Task: estimate the r²SCAN result for La3HgO2 in C2/m (remark: the magnetic order is undecided).
Answer: largest site-resolved magnetic moment 0.05 μ_B, saturation magnetization 0.02 T and magnitude of the spin polarization at the Fermi level 18 %

Q: What does r²SCAN give for Sr$_{2}$Ni in C2/m (remark: the magnetic order is undecided)?
A: The largest site-resolved magnetic moment is 0.37 μ_B, the saturation magnetization is 0.03 T, the magnitude of the spin polarization at the Fermi level is 8 % and the magnetic energy difference ΔE = E$_{other}$ − E$_{FM}$ (lowest-energy other order) is -1 meV per magnetic atom.

Q: What does r²SCAN+U give for Ca$_{3}$MgFe$_{2}$(CO$_{3}$)$_{6}$ in P$\bar{1}$?
A: The largest site-resolved magnetic moment is 3.49 μ_B, the saturation magnetization is 0.00 T and the magnetic energy difference ΔE = E$_{other}$ − E$_{FM}$ (lowest-energy other order) is -2 meV per magnetic atom.

Q: What does r²SCAN give for PuFeAl in C2/m?
A: The largest site-resolved magnetic moment is 4.39 μ_B, the saturation magnetization is 0.73 T and the magnitude of the spin polarization at the Fermi level is 57 %.

Task: estimate the r²SCAN result for NaReF$_{6}$ in P4$_{2}$/mcm (remark: the magnetic order is undecided).
Answer: largest site-resolved magnetic moment 0.91 μ_B, saturation magnetization 0.00 T and magnetic energy difference ΔE = E$_{other}$ − E$_{FM}$ (lowest-energy other order) -1 meV per magnetic atom

Q: What does r²SCAN give for W3Fe3N in Fd-3m?
A: The largest site-resolved magnetic moment is 2.58 μ_B, the saturation magnetization is 1.02 T, the magnitude of the spin polarization at the Fermi level is 23 % and the magnetic energy difference ΔE = E$_{other}$ − E$_{FM}$ (lowest-energy other order) is 105 meV per magnetic atom.
In the lab, W3Fe3N (Fd-3m) shows a saturation moment per atom of 0.326 μB (eta-6 carbide type, polycrystal, 5 K, SQUID magnetometry).

Task: estimate the GGA-PBEsol result for YNbSi in P4/nmm (remark: the magnetic order is undecided).
Answer: largest site-resolved magnetic moment 0.16 μ_B, saturation magnetization 0.10 T, magnitude of the spin polarization at the Fermi level 4 % and magnetic energy difference ΔE = E$_{other}$ − E$_{FM}$ (lowest-energy other order) 2 meV per magnetic atom

Q: What does r²SCAN+rVV10 give for Y$_{2}$In in P6$_{3}$/mmc?
A: The largest site-resolved magnetic moment is 0.34 μ_B, the saturation magnetization is 0.12 T, the magnitude of the spin polarization at the Fermi level is 76 % and the magnetic energy difference ΔE = E$_{other}$ − E$_{FM}$ (lowest-energy other order) is 10 meV per magnetic atom.